gaseous SnCl2(OtBu), name: (tert-butoxo)dichlorotin by PBE0-D3(BJ)//ωB97X-D3(BJ) (remark: not checked against measurements; the ion is at best metastable) => adiabatic ionization energy 7.99 eV
low-density amorphous InGaZnO4 (5.24 g/cm³), In atom (bonded to 5 O at 2.07 to 2.26 Å), pristine structure from quench run 5 by LAK on r2SCAN geometries (remark: such values missed their lab check, which had only other elements; a learned potential made the glass) => quadrupole coupling constant C_Q of ¹¹⁵In 205 MHz
wurtzite GaN (space group P63mc), Ga on N's site, charge -1, spin 1/2, about Cs symmetry, nucleus: Ga with 4 N at 1.91 to 1.95 Å, 4.94 Å from the atom with the most spin, mean of 2 alike by r2SCAN on HSE06 geometries (remark: the isotropic part lacks core polarization; in a test radical the isotropic part was over 25% off the all-electron value) => Fermi contact term for ⁶⁹Ga 36.3 MHz, axial hyperfine coupling constant b of ⁶⁹Ga (with A∥ = a + 2b) 2.83 MHz
Cl interstitial in amorphous In-Ga-Zn-O (In:Ga:Zn = 1:3:6), mean over sites, Fermi level at the conduction band minimum, against ½Cl2 by HSE06 hybrid DFT (remark: a learned potential made the glass; not checked against measurements) => formation energy of the defect in the -1 charge state -1.13 eV
HO2⁻-induced Si–O scission in Si(OSiH3)2(OH)-OSiH3 (a cluster mimicking SiO2) in aqueous medium via a pathway that preserves the reagent's O–O bond, microsolvated by 3 extra waters, 1 mol/L etchant, associative route by PBE0-D3(BJ)/SMD//B3LYP-D4 (remark: this method missed its lab check) => relative Gibbs energy of the pre-reactive complex (25 °C, separated reactants as zero) -18.4 kJ/mol, ΔG‡(TS1) vs. separated reactants (Si–O formation, 25 °C) 40.8 kJ/mol, G(adduct intermediate) − G(separated reactants) at 25 °C 10.4 kJ/mol, relative free energy of TS2 at 25 °C (Si-O cleavage, separated reactants taken as zero) 50.2 kJ/mol, relative Gibbs energy of the post-reaction complex (25 °C, separated reactants as zero) 6.6 kJ/mol
bare α-Al2O3(0001), ordered monolayer of the thiol C11H22S (R-SH → RS* + H*, R = undec-10-enyl, H* on a surface anion), 2.56 molecules per nm², 1 per cell by rev-vdW-DF2 (remark: this kind of calculation missed its lab check; such changes were mostly too negative) => coating-induced work function change Δφ from the vacuum level shift under flat-band conditions 0.70 eV
Si(111) whose top-layer Si atoms each carry one F, etch step ClF(g) → Cl (on the site's own Si) + F (on the site's own Si), with the surface's Si-Si (the named bond) and Si-F parted (the first reaction of ClF near the Si-Si back bond of (*Si)3SiF), 1.15 nm² surface cell by transition-state theory on HSE06-D3(BJ)//r2SCAN+rVV10 with a ωB97M-V cluster correction (remark: r2SCAN+rVV10 missed its lab check on barriers; another bond may react more easily) => log10 of the rate per empty site in s⁻¹ for gas-phase reactant at 1 Torr crossing the barrier at 25 °C -12.4, log10 of the rate per empty site in s⁻¹ for gas-phase reactant at 1 Torr crossing the barrier at 250 °C -5.7, log10 of the rate per empty site in s⁻¹ for gas-phase reactant at 1 Torr crossing the barrier at 600 °C -2.0
zincblende gallium(III) arsenide (space group F-43m, cubic), substitutional Cd impurity at the Ga site, N_defect = 1e20 cm^-3, charge state -1, free-carrier scattering omitted by HSE06 (partly with r2SCAN force constants) + T-matrix and Boltzmann transport (remark: the same calculation in r2SCAN missed its lab check on dopants that give free carriers; the defect's scattering is probably a little low) => loss of lattice thermal conductivity (LTC) at 300 K 37 %, increase in thermal resistivity at 300 K 13 m K/kW